According to r2SCAN+rVV10, SrTeSe2 (space group P1) has a nearest-neighbour bond length d(Te–Se) of 2.58 Å and a nearest-neighbour bond length d(Sr–Se) of 3.12 Å.

At the r2SCAN level, Na3Ce2TiS6 (space group C2/m, No. 12) shows a nearest-neighbour bond length d(Ti–S) of 2.53 Å, a nearest-neighbour bond length d(Ce–S) of 2.83 Å and a nearest-neighbour bond length d(Na–S) of 2.85 Å.

According to r2SCAN+rVV10, CsTiPSe5 (space group P-1, No. 2) has a nearest-neighbour bond length d(P–Se) of 2.14 Å, a nearest-neighbour bond length d(Ti–Se) of 2.44 Å and a nearest-neighbour bond length d(Cs–Se) of 3.60 Å.

According to r2SCAN+rVV10, Ni2AsSe3 (space group P-3m1, No. 164) has a nearest-neighbour bond length d(Ni–Se) of 2.34 Å and a nearest-neighbour bond length d(Ni–As) of 2.42 Å.

According to r2SCAN, Ba6Y3Cu9O20 (space group P-1) has a nearest-neighbour bond length d(Cu–O) of 1.80 Å, a nearest-neighbour bond length d(Y–O) of 2.38 Å and a nearest-neighbour bond length d(Ba–O) of 2.71 Å.

At the r2SCAN level, CaMgAu5 (space group I-4m2, No. 119) shows a nearest-neighbour bond length d(Mg–Au) of 2.68 Å, a minimum Au–Au interatomic distance of 2.82 Å and a nearest-neighbour bond length d(Ca–Au) of 3.04 Å.

At the r2SCAN+U+rVV10 level, CsMnFe2Br8 (space group Cm, No. 8) shows a nearest-neighbour bond length d(Fe–Br) of 2.33 Å, a nearest-neighbour bond length d(Mn–Br) of 2.59 Å and a nearest-neighbour bond length d(Cs–Br) of 3.56 Å.

According to r2SCAN+rVV10, Ta2NbTe2Se4 (space group P3m1, No. 156) has a nearest-neighbour bond length d(Ta–Se) of 2.61 Å and a nearest-neighbour bond length d(Nb–Te) of 2.78 Å.

According to r2SCAN+rVV10, CsFe4HC13O13 (space group Cc, No. 9) has a nearest-neighbour bond length d(C–O) of 1.15 Å, a nearest-neighbour bond length d(Fe–H) of 1.64 Å, a nearest-neighbour bond length d(Fe–C) of 1.73 Å and a nearest-neighbour bond length d(Cs–O) of 2.97 Å.

At the r2SCAN level, Ti2P (space group I4/mmm) shows a nearest-neighbour bond length d(Ti–P) of 2.53 Å and a minimum Ti–Ti interatomic distance of 2.53 Å.

At the r2SCAN+rVV10 level, CaLaY2Bi4 (space group P2/m, No. 10) shows a nearest-neighbour bond length d(Y–Bi) of 3.15 Å, a nearest-neighbour bond length d(Ca–Bi) of 3.25 Å and a nearest-neighbour bond length d(La–Bi) of 3.27 Å.

At the r2SCAN level, Ca5Cu2Zn (space group I4/mcm, No. 140) shows a minimum Cu–Cu interatomic distance of 2.44 Å, a nearest-neighbour bond length d(Ca–Cu) of 3.06 Å and a nearest-neighbour bond length d(Ca–Zn) of 3.29 Å.

At the r2SCAN level, LaAgZnAl (space group F-43m) shows a nearest-neighbour bond length d(Ag–Al) of 3.02 Å, a nearest-neighbour bond length d(La–Ag) of 3.02 Å and a nearest-neighbour bond length d(La–Zn) of 3.02 Å.

According to r2SCAN, Ba4Sr4Mg (space group I4/m, No. 87) has a nearest-neighbour bond length d(Ba–Mg) of 3.83 Å and a minimum Sr–Sr interatomic distance of 4.16 Å.

At the r2SCAN level, CsRuInH6 (space group P312) shows a nearest-neighbour bond length d(Ru–H) of 1.68 Å, a nearest-neighbour bond length d(In–H) of 2.17 Å and a nearest-neighbour bond length d(Cs–H) of 2.82 Å.

At the r2SCAN+rVV10 level, Cs2LiCuCl4 (space group Fddd) shows a nearest-neighbour bond length d(Cu–Cl) of 2.32 Å, a nearest-neighbour bond length d(Li–Cl) of 2.34 Å and a nearest-neighbour bond length d(Cs–Cl) of 3.49 Å.

According to r2SCAN, Sc2Fe6Ge3 (space group P-62m, No. 189) has a minimum Fe–Fe interatomic distance of 2.35 Å, a nearest-neighbour bond length d(Fe–Ge) of 2.42 Å and a nearest-neighbour bond length d(Sc–Ge) of 2.88 Å.

At the r2SCAN level, Ca6Si5N2 (space group Pmmn) shows a nearest-neighbour bond length d(Si–N) of 1.74 Å, a nearest-neighbour bond length d(Ca–N) of 2.29 Å, a minimum Si–Si interatomic distance of 2.39 Å and a nearest-neighbour bond length d(Ca–Si) of 2.90 Å.

At the r2SCAN level, Mo4Rh5Zn (space group P4/mmm, No. 123) shows a nearest-neighbour bond length d(Rh–Zn) of 2.63 Å and a nearest-neighbour bond length d(Mo–Rh) of 2.67 Å.

At the r2SCAN level, Yb2AlSbO6 (space group I4/m) shows a nearest-neighbour bond length d(Al–O) of 1.91 Å, a nearest-neighbour bond length d(Sb–O) of 2.00 Å and a nearest-neighbour bond length d(Yb–O) of 2.44 Å.

According to r2SCAN, SrPb2UO8 (space group Cmmm) has a nearest-neighbour bond length d(U–O) of 2.00 Å, a nearest-neighbour bond length d(Pb–O) of 2.17 Å and a nearest-neighbour bond length d(Sr–O) of 2.39 Å.

According to r2SCAN+rVV10, BaAgNbS4 (space group P21/m, No. 11) has a nearest-neighbour bond length d(Nb–S) of 2.27 Å, a nearest-neighbour bond length d(Ag–S) of 2.50 Å and a nearest-neighbour bond length d(Ba–S) of 3.13 Å.

At the r2SCAN level, K4LaNp3O12 (space group Im-3m) shows a nearest-neighbour bond length d(Np–O) of 1.97 Å, a nearest-neighbour bond length d(La–O) of 2.36 Å and a nearest-neighbour bond length d(K–O) of 3.06 Å.

According to r2SCAN, antiperovskite Mn3CuN has a nearest-neighbour bond length d(Mn–N) of 1.97 Å and a nearest-neighbour bond length d(Mn–Cu) of 2.78 Å.

According to r2SCAN, RbPa(PO4)2 (space group P-3, No. 147) has a nearest-neighbour bond length d(P–O) of 1.48 Å, a nearest-neighbour bond length d(Pa–O) of 2.17 Å and a nearest-neighbour bond length d(Rb–O) of 3.18 Å.

According to r2SCAN, Nb2GaB (space group P63/mmc, No. 194) has a nearest-neighbour bond length d(Nb–B) of 2.24 Å and a nearest-neighbour bond length d(Nb–Ga) of 2.83 Å.

At the r2SCAN level, Sc2NiAu (space group P4/mmm, No. 123) shows a nearest-neighbour bond length d(Sc–Ni) of 2.76 Å and a nearest-neighbour bond length d(Sc–Au) of 2.91 Å.

According to r2SCAN, Rb3CuF7 (space group P4/mbm, No. 127) has a nearest-neighbour bond length d(Cu–F) of 1.77 Å and a nearest-neighbour bond length d(Rb–F) of 2.77 Å.

According to r2SCAN, Ag3ScSb3Se8 (space group R-3m, No. 166) has a nearest-neighbour bond length d(Sc–Se) of 2.75 Å, a nearest-neighbour bond length d(Ag–Se) of 2.81 Å and a nearest-neighbour bond length d(Sb–Se) of 2.85 Å.

At the r2SCAN+rVV10 level, K2Sb2TeSe3 (space group P1) shows a nearest-neighbour bond length d(Sb–Se) of 2.57 Å, a nearest-neighbour bond length d(Sb–Te) of 2.81 Å and a nearest-neighbour bond length d(K–Se) of 3.25 Å.

According to r2SCAN, BaPt4Ga6 (space group P-6m2, No. 187) has a nearest-neighbour bond length d(Pt–Ga) of 2.57 Å and a nearest-neighbour bond length d(Ba–Ga) of 3.30 Å.

According to r2SCAN+U, K4U3PuO12 (space group Im-3m, No. 229) has a nearest-neighbour bond length d(Pu–O) of 2.14 Å, a nearest-neighbour bond length d(U–O) of 2.15 Å and a nearest-neighbour bond length d(K–O) of 3.04 Å.